DFT results

MoF6* + BH2* → MoF5* + BH2F* on Mo(110) was studied in r2SCAN+rVV10//rev-vdW-DF2 (remark: the same calculation in rev-vdW-DF2 missed its lab check; an adsorbed state has a lower form, perhaps behind a barrier; the path may rise further; a lower minimum lies just before the saddle; only an estimate, as no saddle converged; further bonds break past the saddle), where its activation barrier from the separately adsorbed reactants equals 0.15 eV.
the reaction CuCl* + Zn* → ZnCl* + Cu* on Cu(111) was studied in optB88-vdW//rev-vdW-DF2 (remark: the same calculation in rev-vdW-DF2 missed its lab check; the saddle is only one stage's, and another may be higher; a lower minimum lies just before the saddle; DFT didn't follow the whole path; the top lies below the separated reactants or products), where its activation barrier from the separately adsorbed reactants equals -0.06 eV.